{"compound": "Ni2AgS4", "space_group": "P2/m", "method": "MACE-MPA-0 (machine-learned potential)", "K0 [GPa]": 78}
{"compound": "Sc4RhCo2Hg", "space_group": "R-3m", "method": "DFT-HSE06", "near-Fermi-level density of states (DOS, window half-width ≈ 0.2 eV) [states/eV per atom]": 0.384, "electron spin polarization in an energy window around EF [%]": 6.84, "maximum spin magnetic moment on a single atom [μB]": 1.817}
{"compound": "dibarium nitride (Ba2N)", "space_group": "R-3m", "method": "vdW-DF3-opt2", "minimum optical phonon frequency ω_min at the Γ point (imaginary modes negative) [cm^-1]": 62.20}
{"compound": "MgLi4P2", "space_group": "P4_2/mnm", "method": "DFT-r2SCAN", "electron effective mass [m0]": 0.52}
{"compound": "BaMgAgGa", "space_group": "R3m", "method": "DFT-PBEsol", "heat of formation [eV per atom]": -0.3}
{"compound": "CoAl6", "space_group": "R-3m", "system": "no spin", "method": "DFT-r2SCAN", "remark": "doubtful: it includes the strain energy of another functional's geometry", "E − E(FM start) [meV per Co atom]": 90.51}
{"compound": "BeAu2SiTeSe3", "space_group": "P1", "method": "BEEF-vdW", "calculated minimum vertical band gap [eV]": 1.039}
{"compound": "CaFeNiSi2", "space_group": "I-4m2", "method": "rSCAN", "remark": "doubtful: the average over energy may be far from the value at the Fermi level itself, and can even change the other way", "near-Fermi-level density of states (DOS, window half-width ≈ 0.2 eV) [states/eV per atom]": 0.400}